Computed values

At the HSE06 ΔSCF on r2SCAN+rVV10 geometries level, a surface Hf atom (bonded to 6 O, and to Cl of the adsorbate; 3.1 Å below the adsorbate-free surface's top heavy atom) beside the adsorbed product of the step O-H* + TaCl5 → O-TaCl4* + HCl on a-HfO₂ with OH coverage of 6.7 nm⁻² (0.84 nm⁻² coverage) (remark: its lab check passed, but had no case like this; one small patch, and a learned potential made the glass; its calibration, in a metal, may not carry over; the product may have lower forms; less sure for a transition metal in a compound) shows a core-level Hf 4f7/2 binding energy (from the vacuum level of the adsorbate-free surface, calibrated to one measured line) of 21.08 eV.